Computed values

[r²SCAN] cubic TiSrO3 (No. 221), K incorporated on the Sr sublattice (remark: the perfect host is probably unstable at 0 K): QTAIM charge of the K atom with the defect in the -1 charge state = 0.82 e
[r²SCAN] zinc-blende AlP (No. 216), K interstitial defect: QTAIM charge of the K atom with the defect in the +1 charge state = 0.54 e